First-principles data

RaPtCl6 [R-3m], +1.5% biaxial strain in the (0001) plane by MN12-SX => onset of strong absorption (10 per μm) 3.967 eV, reflectance at 589 nm 12.10 %, refractive index at 589 nm 2.067, extinction coefficient at 589 nm 0.000, refractive index at 193 nm 1.681, extinction coefficient at 193 nm 1.042
lutetium scandium rhodium oxide Lu$_4$Sc$_2$RhO$_{12}$ [P1] by DFT-r2SCAN => volume 12.2 Å³ per atom
LaNiO3 [Imma] by DFT-PBEsol => density 7.464 g/cm³, mean distance to the nearest neighbour 2.013 Å, lattice constant a 5.341 Å, lattice constant b 7.508 Å, lattice constant c 5.450 Å, mean distance from the Ni site to its 6 nearest neighbours 1.916 Å; vs experiment: LaNiO3 (rhombohedral, R-3c): density = 7.219 g/cm³
barium scandium titanium oxide Ba$_3$ScTi$_2$O$_9$ [P$\bar{3}$m1] by MACE-MPA-0 (machine-learned potential) => shear modulus (Hill average) 75.26 GPa, Young's modulus (Hill average) 191.0 GPa, elastic constant C11 245.5 GPa, elastic constant C12 90.44 GPa, elastic constant C13 83.51 GPa, elastic constant C33 233.7 GPa
intermetallic Sr$_2$Ni$_3$ [P$\bar{3}$m1] by DFT-HSE06 => bulk modulus 37 GPa
HfS$_2$I$_2$ [P$\bar{1}$] by r2SCAN+D3(BJ) => hole mass (harmonic mean over directions) 1.479 m_e
TaNbWRu3 [P4mm] by TM => volume 15.5 Å³ per atom
Zr$_2$NiAsP [P6$_3$/mmc] by LAK => density of states within about 0.2 eV of the Fermi level 0.183 states/eV per atom
barium zinc oxide Ba$_2$ZnO$_3$ [Immm], +2% uniaxial strain parallel to [100] by DFT-r2SCAN => energy relative to the unstrained cell 1.849 meV/atom, uniaxial stress, positive in tension 1.850 GPa
CuAlSSe [I2$_1$2$_1$2$_1$], (010) in-plane biaxial strain of +3% by DFT-r2SCAN => energy relative to the unstrained cell 10.15 meV/atom, mean in-plane stress, positive in tension 2.708 GPa
MgZn3Se4 [Cc] by PET-OMAD-S (machine-learned potential) => volume 23.3 Å³ per atom
C$_2$H$_2$Cl$_4$ [P2$_1$/c], P = 0.5 GPa by MN12-SX => calculated smallest direct gap 6.734 eV
orthorhombic mercury oxide, -0.75% uniaxial strain parallel to [100] by HSE06@PBE => calculated smallest direct gap 2.668 eV
intermetallic NiAuSn$_8$ [C222] by r2SCAN+rVV10 (remark: doubtful: it includes the strain energy of another functional's geometry) => formation energy -0.04 eV per atom
intermetallic Au$_9$ZnGa$_2$ [P4/mmm] by PET-OMat-S (machine-learned potential) => formation energy -0.10 eV per atom
intermetallic Cu$_5$Zn$_4$In [P4/mmm] by DFT-PBEsol => lowest optical phonon at the zone centre (negative if imaginary) 58.47 cm⁻¹
NS2 [P42nm], at 4 GPa by MACE-MPA-0+D3(BJ) (machine-learned potential) => volume 16.6 Å³ per atom
NbMo2S4Se2 [P3m1] by DFT (LDA) => density of states within about 0.2 eV of the Fermi level 0.333 states/eV per atom
Ru9Ni [P-6m2] by PET-OMat-S (machine-learned potential) => volume 13.5 Å³ per atom
plutonium ruthenium silicide PuRu$_2$Si$_2$ [Fmmm], (001) in-plane biaxial strain of +3.6% by DFT (LDA) (remark: not the ground state) => density of states within about 0.4 eV of the Fermi level 1.854 states/eV per atom, largest spin moment on one atom 4.715 μB
intermetallic Fe$_5$Al$_3$ [Cmmm], +0.75% uniaxial strain parallel to [001] by PET-OMat-S (machine-learned potential) => volume 11.7 Å³ per atom
yttrium(III) chloride (YCl$_3$) [Pmmn] by DFT-HSE06 => density 2.538 g/cm³, mean distance to the nearest neighbour 2.655 Å, lattice constant a 3.602 Å, lattice constant b 7.250 Å, lattice constant c 9.782 Å, mean distance from the Cl site to its 10 nearest neighbours 3.545 Å; vs experiment: YCl3 (monoclinic, C2/m): density = 2.61 g/cm³ (298 K, X-ray density)
Mg4IrCu3 [P4/mmm] by DFT-r2SCAN => formation energy -0.15 eV per atom
intermetallic Pt$_7$Cu [Fm$\bar{3}$m], P = 10 GPa by rSCAN => density of states within about 0.2 eV of the Fermi level 1.116 states/eV per atom